Formula  System  Method  Remark  Result
hydroxylated monoclinic HfO2(-111), with 2.3 terminal OH and 2.3 bridging OH per nm²  reaction MoCl5 → MoCl4* + Cl* at a full inhibitor layer of aniline (bound by aniline + OH* → C6H6N* + H2O; 4.6 per nm²), 1.31 nm² cell, gas at 10 Pa  transition-state theory on r2SCAN+rVV10  not checked against measurements; from a constrained structure, not a true saddle; with estimated vibrations  log10 of the pre-exponential factor for the reaction from the adsorbed state in s⁻¹ at 400 °C 12.0; log k (base 10, k in s⁻¹) for the surface reaction from the adsorbed state at 400 °C -32.9
bare Ru(0001)  reaction [C2H3O2]* + Ru(acac)3 → acac* + [C2H3O2]Ru(acac)2* (Ru(acac)3 = tris(acetylacetonato)ruthenium) at a full inhibitor layer of acetic acid (bound by AcOH → C2H3O2* + ½ H2; 7.6 per nm²), 1.57 nm² cell, gas at 10 Pa  transition-state theory on r2SCAN+rVV10  not checked against measurements; a structure isn't fully relaxed; a surface atom is drawn up, over an unknown barrier; from a constrained structure, not a true saddle; with estimated vibrations  log10 of the pre-exponential factor for the reaction from the adsorbed state in s⁻¹ at 250 °C 8.6; log k (base 10, k in s⁻¹) for the surface reaction from the adsorbed state at 250 °C -47.1
Cu (100), bare  reaction [C4H9S]* + Ru(EtCp)2 → EtCp* + [C4H9S]Ru(EtCp) (Ru(EtCp)2 = bis(ethylcyclopentadienyl)ruthenium) at a full inhibitor layer of butanethiol (bound by BuSH → C4H9S* + ½ H2; 5.9 per nm²), 1.01 nm² cell, gas at 10 Pa  transition-state theory on r2SCAN+rVV10  not checked against measurements; a surface atom is drawn up, over an unknown barrier; an inhibitor lifts off the surface, over an unknown barrier; crowded by its periodic images; from a constrained structure, not a true saddle; with estimated vibrations  log10 of the pre-exponential factor for the reaction from the adsorbed state in s⁻¹ at 250 °C 13.7; log k (base 10, k in s⁻¹) for the surface reaction from the adsorbed state at 250 °C -37.1
bare W(110)  reaction TaCl5 → TaCl4* + Cl* at a full inhibitor layer of aniline (bound by aniline → C6H6N* + ½ H2; 2.7 per nm²), 1.48 nm² cell, gas at 10 Pa  transition-state theory on r2SCAN+rVV10  not checked against measurements; an unconfirmed saddle; with estimated vibrations  log10 of the pre-exponential factor for the reaction from the adsorbed state in s⁻¹ at 400 °C 13.2; log k (base 10, k in s⁻¹) for the surface reaction from the adsorbed state at 400 °C 12.1
amorphous SiO2 with 4.1 OH per nm²  reaction O-H* + Ru(tmm)(CO)3 → O-Ru(CO)3(tmm·H)* (Ru(tmm)(CO)3 = tricarbonyl(trimethylenemethane)ruthenium) at a full inhibitor layer of phenol (bound by phenol + OH* → C6H5O* + H2O; 4.1 per nm²), less one molecule per cell,, 1.45 nm² cell, gas at 10 Pa  transition-state theory on r2SCAN+rVV10  not checked against measurements; from a constrained structure, not a true saddle; one patch of a glass that a learned potential made; the slab has a lower form; with estimated vibrations  log10 of the pre-exponential factor for the reaction from the adsorbed state in s⁻¹ at 250 °C 11.9; log k (base 10, k in s⁻¹) for the surface reaction from the adsorbed state at 250 °C -4.3
TiN (100), bare  reaction Mo(CO)6 → Mo(CO)5* + CO* at a full inhibitor layer of butanal (bound by butanal → C4H7O* + ½ H2; 5.6 per nm²), less one molecule per cell,, 1.78 nm² cell, gas at 10 Pa  transition-state theory on r2SCAN+rVV10  not checked against measurements; other bonds change too; the inhibitors move aside, over an unknown barrier; with estimated vibrations  log10 of the pre-exponential factor for the reaction from the adsorbed state in s⁻¹ at 250 °C 10.6; log k (base 10, k in s⁻¹) for the surface reaction from the adsorbed state at 250 °C -6.0